{"formula": "Al1 Cr1 O6 Y2", "sg": "P4/mmm, #123", "xc": "PBEsol", "remark": "not the ground state", "lowest zone-center optical phonon frequency (negative if imaginary) [cm^-1]": -268.9}
{"formula": "Co2 Nb1 V3", "sg": "P4/mmm, #123", "xc": "PBEsol", "lowest zone-center optical phonon frequency (negative if imaginary) [cm^-1]": 98.07}
{"formula": "In1 Zr2", "sg": "Cmcm, #63", "xc": "MACE-MPA-0 (machine-learned potential)", "lowest zone-center optical phonon frequency (negative if imaginary) [cm^-1]": 57.69}
{"formula": "Bi1 Co2 Mg1 O6", "sg": "R3, #146", "xc": "PET-OMat-S (machine-learned potential)", "lowest zone-center optical phonon frequency (negative if imaginary) [cm^-1]": 136.3}
{"formula": "Ga2 V1 Zn1", "sg": "I-4m2, #119", "xc": "PET-MAD-S 1.6 (machine-learned potential)", "lowest zone-center optical phonon frequency (negative if imaginary) [cm^-1]": 121.1}
{"formula": "C6H15Cl3CuN2O", "sg": "Pna21", "case": "at 1 GPa", "xc": "CHGNet 0.3.0+D3(BJ) (machine-learned potential)", "lowest zone-center optical phonon frequency (negative if imaginary) [cm^-1]": 20.42}
{"formula": "Cr6 In1 P1", "sg": "Pm-3, #200", "xc": "PBEsol", "lowest zone-center optical phonon frequency (negative if imaginary) [cm^-1]": 147.8}
{"formula": "Al1 In2 P2 Sb1", "sg": "P-3m1, #164", "xc": "optB88-vdW", "lowest zone-center optical phonon frequency (negative if imaginary) [cm^-1]": 55.92}
{"formula": "Cr1 Mn7", "sg": "I4/mmm, #139", "xc": "MACE-MPA-0 (machine-learned potential)", "lowest zone-center optical phonon frequency (negative if imaginary) [cm^-1]": 118.8}
{"formula": "tetragonal tungsten bronze K2LaNb5O15", "sg": "P4/mbm, #127", "case": "(001) biaxial strain, ε = -3.6%", "xc": "PBEsol", "lowest zone-center optical phonon frequency (negative if imaginary) [cm^-1]": -249.0, "mean clamped-ion dielectric constant": 6.033, "mean long-wavelength refractive index": 2.456, "signed birefringence (nε − nω)": 0.100}
{"formula": "Ru3Cu2", "sg": "R-3m", "xc": "SevenNet-l3i5 (machine-learned potential)", "lowest zone-center optical phonon frequency (negative if imaginary) [cm^-1]": 38.42}
{"formula": "TaNi3AlGa", "sg": "P4mm", "xc": "PET-OMat-S (machine-learned potential)", "lowest zone-center optical phonon frequency (negative if imaginary) [cm^-1]": 99.24}